Computed values

According to ωB97M-V//ωB97X-D3(BJ), gaseous FeBr2(CO) (name: dibromo(carbonyl)iron) has a proportion of Fe 3d character in the vertically ionised molecular orbital of 94 % and an rms radius of the orbital vacated by ionization without geometry relaxation of 0.9 Å.

At the ωB97M-V//ωB97X-D3(BJ) level, gaseous FeBr(CO)4 (name: bromotetracarbonyliron) shows a proportion of Fe 3d character in the vertically ionised molecular orbital of 64 %, a proportion of Br 4p character in the vertically ionised molecular orbital of 11 %, a proportion of C 2p character in the vertically ionised molecular orbital of 9 %, a proportion of C 2s character in the vertically ionised molecular orbital of 8 %, a proportion of O 2p character in the vertically ionised molecular orbital of 4 % and an rms radius of the orbital vacated by ionization without geometry relaxation of 1.5 Å.